First-principles data

## Ti2Fe2Os2AlSb (space group P-4m2)
r2SCAN results
shear modulus of elasticity: 133 GPa
modulus of elasticity in tension: 335 GPa

## Ga2Ge2SeS (space group R3m)
r²SCAN+rVV10 results
volumetric mass density: 4.74 g/cm3
formation energy with respect to competing phases: 32 meV per atom
cohesive energy Ec: 3.78 eV per atom

## D022 VAl3, (112) surface plane
r2SCAN results
remark: on (112), with the saddle 0.71 eV below the gas
H2 dissociation barrier starting from the gas-phase molecule at the r2SCAN level: 0 eV

## LaAg3O6 (space group P2_1/m)
r2SCAN results
shear modulus of elasticity: 37 GPa
modulus of elasticity in tension: 98 GPa

## Mg2HfZrN4 (space group R-3m)
r2SCAN results
ion-clamped dielectric constant (r²SCAN): 7.44

## V5S8 (space group C2/m)
r2SCAN results
degree of elongation of the equilibrium particle shape: 1.28
flatness of the equilibrium crystal shape: 1.09
percentage of total facet area from the dominant form in the equilibrium morphology: 65 %
Wulff-shape surface energy Σγ_hkl A_hkl/ΣA_hkl: 0.51 J m-2
energy of formation of a 5 nm nanocrystal: -1.120 eV per atom

## Th2CuAu3 (space group P6/mmm)
r2SCAN results
mean atomic volume: 22.1 Å^3/atom

## Sr4Bi6O19 (space group I23)
HSE06 results
calculated min. direct gap: 1.81 eV
calculated E_gap with SO coupling: 1.85 eV
volumetric mass density: 6.89 g/cm3
formation energy with respect to competing phases: 71 meV per atom

## KCuIn2S4 (space group R3m), (10-17) surface plane
r²SCAN+rVV10 results
remark: may be polar
surface energy per unit area: 0.44 J m-2

## ZnP2 (space group Pna2_1)
HSE06 results
assured valence-band density of states effective mass at the HSE06 level: 0.90 mₑ

## Ru3Rh2ZnSi4 (space group C2/m), H_{i}
r2SCAN results
total magnetic moment of the cell with one extra H atom relative to the pristine cell: 0.00 μ_B

## BeSiO3 (space group Ibam)
r2SCAN results
CB to CB+1 separation ΔE at the CBM k-point: 2.81 eV
smallest energy separation to the next band among states near the valence band maximum: 0.52 eV
hole effective mass in the lightest direction: 1.40 mₑ
largest principal effective mass of holes: 3.53 mₑ
depth of the highest opposite-spin valence state below the valence band maximum: 0.00 eV
energy separation between the highest and second-highest valence bands at the VBM k-point: 0.71 eV